Simulation summary

Calculations on CBrN in Pmmn with r2SCANh yield a calculated band gap of 6.29 eV.
With r2SCANh, we obtain for HgAl₄Sb₄Te in R3m, #160 a calculated band gap of 1.75 eV.
With DD-RSH-CAM, we obtain for Ba2SrCl6 in P-62m a calculated band gap of 7.15 eV.
Calculations on RbTe in Pbam (+2.4% uniaxial strain along [100], other dimensions held) with DFT (LDA) yield a calculated band gap of 0.75 eV.
With GW (G₀W₀@PBEsol), we obtain for B2 TiNi in Pm-3m a calculated band gap of 0.00 eV. Measurements on it find a band gap of 0 eV (austenite, metallic, no gap).
With SCAN, we obtain for pseudobrookite Sc₂TiO₅ (+2.4% biaxial strain in the (001) plane) a calculated band gap of 3.54 eV.
Calculations on Li₂LaNi in Cmcm, #63 (on the lattice of Mg2LaNi) with DFT-HSE06 yield a calculated band gap of 0.00 eV.
Calculations on CaSb₄ in P2₁/c, #14 with DFT-HSE06 yield a calculated band gap of 0.95 eV.